Computed values

compound; symmetry; case; functional; remark; result
amorphous SiO2 with 4.1 OH groups/nm²; -; "C atom (in C2H4; bonded to 2 H and C, and to Si of the surface) of reacted C2H4 (inserted into a surface Si-O bond), coverage 0.69 per nm²"; HSE06 ΔSCF on r²SCAN+rVV10 geometries; "not checked against measurements; one small patch, and a learned potential made the glass; the surface is metastable, as it has a lower form; other products may be lower"; C 1s core-electron binding energy shift (ΔCEBE) relative to C bound to 2 H and C in an isolated C2H4 molecule -0.37 eV
zinc-blende SiGe; F-43m; vacancy of Ge, an ordered alloy, charge -1, spin 1/2, about Cs symmetry, nucleus: Si with 4 Ge at 2.40 to 2.43 Å, 4.14 Å from the atom with the most spin; PBEsol on HSE06 geometries; "a lower, rearranged state exists; the state is in doubt; the ground state is unsure"; local spin population from Voronoi analysis 0.033 electrons
reaction MoO2ClI(g) → MoO2Cl(g) + I(g); -; -; r²SCAN-D4//ωB97X-D3(BJ); not checked against measurements; bond dissociation energy D_0 3.02 eV
gas-phase DEA reaction CF2I + e⁻ → CF2⁻ + I; -; -; r²SCAN-D4//ωB97X-D3(BJ); not checked against measurements; minimum energy thermochemically required for the reaction at 0 K 0.75 eV
H2SO4-assisted hydrolysis of the Si–O bond in the SiO2 cluster model Si(OH)3-OSi(OH)3 in aqueous solution; -; 3 further explicit waters, etchant at 1 mol/L, its parts already together, an alternative to the lowest path found, associative path; LC-ωPBE-D3(BJ)/SMD//B3LYP-D4; this method missed its lab check; effective activation Gibbs energy at 25 °C (maximum rise above the lowest preceding minimum, reactants included) 77.4 kJ mol⁻¹
S substituting for Si at the coincidence interface of B20 CoSi(001) with Ta-terminated WC-type TaN(0001); -; one solute atom per 1.54 nm², matched at 8:21 surface cells, rotated by 0°, TaN strained by -0.5% and -1.5%; r²SCAN; "this method missed its lab check; an idealized interface, with no sites tried inside the TaN; the host has moments that may be an artifact; the interface was relaxed in a higher electronic state; the conductor would break within itself first"; "Rice-Wang ΔW_sep per solute, solute retained on the cleaved CoSi surface (< 0 embrittling) -0.61 eV; ΔW_sep/A, solute on the CoSi fracture surface -0.06 J/m2"
clean Ru(0001) surface; -; "surface Ru atom (bonded to H and 9 Ru, and to Al of the adsorbate; level with the adsorbate-free surface's top heavy atom) beside reacted AlHMe2 (split into CH4Al (on Ru) and CH3 (on Ru)), coverage 0.99 per nm²"; r²SCAN on r²SCAN+rVV10 geometries; other products may be lower; "initial-state Bader charge of Ru (no core hole) -0.21 e; Bader charge of Ru with the core hole (hole charge included) -0.47 e"
dissociation AlH(Me-amd)* → AlH* + Me-amd* on the Cu(111) surface; -; Me-amd: N,N'-dimethylacetamidinate; rev-vdW-DF2; DFT didn't follow the whole path; "aluminum-nitrogen distance in the activated complex (bond being broken) 3.77 Å; rigid-slab imaginary frequency at the first-order saddle point, given as a positive number 31 cm-1; net Bader charge on the adsorbate in the activated complex 0.41 e; zero-point vibrational energy correction to the forward reaction barrier -0.04 eV"
(0001)-oriented β-Si3N4 covered by NH2 and NH species at respective areal densities of 6.0 and 6.0 per nm²; -; etch step (*N)2(*NH)Si(CH3) + H2O(g) → (*N)2Si(CH3)(OH)···*NH2 (H2O adding across the Si-N back bond (to *NH)), 1.50 nm² cell; r²SCAN+rVV10; -; "ZPE correction to the activation energy from the adsorbed state -0.08 eV; ΔE_ZPE of the transition state vs. separated reactants 0.02 eV; ZPE correction to the reactant adsorption energy 0.1 eV; ZPE correction to the reaction energy (separated reactants → product) 0.16 eV"
gaseous SiMe2(SiH3); -; name: dimethyl(silyl)silicon; binary-encounter-Bethe (BEB) theory on Hartree-Fock orbitals with an ωB97M-V threshold; not checked against measurements; "total electron-impact ionization cross section Q_ion(8 eV) 0.174 Å²; total electron-impact ionization cross section Q_ion(10 eV) 0.613 Å²; total electron-impact ionization cross section Q_ion(12 eV) 1.16 Å²; total electron-impact ionization cross section Q_ion(15 eV) 2.67 Å²; total electron-impact ionization cross section Q_ion(20 eV) 6.07 Å²; total electron-impact ionization cross section Q_ion(30 eV) 10.6 Å²"
aqueous conversion of [In(C2H3N)(H2O)5]³⁺ (octahedral, singlet, ligand bound by 1 N) to [In(C2H3N)(H2O)6]³⁺ (pentagonal bipyramidal, singlet, ligand bound by 1 N); -; "balanced by liquid water; ligand, in any protonation state: acetonitrile"; r²SCAN-D4/SMD//B3LYP-D4 with no outer waters; not checked against measurements; standard Gibbs free energy change at 25 °C 15.9 kJ mol⁻¹
H2Se adsorbed on the clean anatase TiO2(101) surface; -; coverage 0.86 per nm², intact; ωB97M-V//r²SCAN+rVV10; not checked against measurements; adsorption energy, defined as E(adsorbate/surface) − E(surface) − E(free adsorbate) -0.68 eV
amorphous InGaZnO4; -; "Zn atom (neighbours O at 1.95, 1.98, 2.07 and 2.11 Å; H at 1.69 Å; nearest metal Zn at 2.72 Å; 1.69 Å from the defect) at interstitial H (charge 0; as H on metal; nearest metals Zn at 1.7 Å, Ga at 2.2 Å, Zn at 2.8 Å, Ga at 2.8 Å and Ga at 3.0 Å)"; LAK on r²SCAN geometries; "a learned potential made the glass; the isotropic part lacks core polarization; this form is never the stable one in HSE06"; "zinc-67 isotropic hyperfine constant -65.7 MHz; principal ⁶⁷Zn hyperfine coupling constant of smallest magnitude -49.6 MHz; intermediate-magnitude principal component of the zinc-67 hyperfine interaction -61.3 MHz; largest-magnitude principal value of the ⁶⁷Zn hyperfine tensor -86.1 MHz"
GaN (gallium nitride); -; point defect Ga_N, net spin 1 μB at charge +3 and 2 μB at charge +2, in a metastable form at charge +2; HISS; "one charge is never the lowest (negative U); this method missed its lab check"; "(3+/2+) level relative to the valence band maximum 1.37 eV; (3+/2+) level's depth below the conduction band minimum 2.68 eV"
Si(100)-2×1:H, with a single H on every dimer atom; -; reaction Ge2H6 → GeH2(GeH3)* + H* (opening one of the surface's Si-Si bonds), 1.18 nm² cell, gas at 10 Pa; transition-state theory on rev-vdW-DF2//r²SCAN+rVV10; this method missed its lab check on sticking probabilities; "Ea(from adsorbed state, 250 °C) in the Arrhenius rate law 2.04 eV; lg(k/s⁻¹) for the reaction starting from the adsorbed state, 250 °C -6.8; decadic logarithm of the reverse reaction rate constant, k in s⁻¹, at 250 °C -8.2; base-10 logarithm of the reactive sticking coefficient, 250 °C -20.4"
Hhfac adsorbed on Ir(111); -; Hhfac: hexafluoroacetylacetone (enol); detailed balance with unit sticking on rev-vdW-DF2; this method missed its lab check on binding energies; "log10(kd/s⁻¹) for desorption at 200 °C 1.7; log10(kd/s⁻¹) for desorption at 300 °C 4.8; log10(kd/s⁻¹) for desorption at 400 °C 7.0"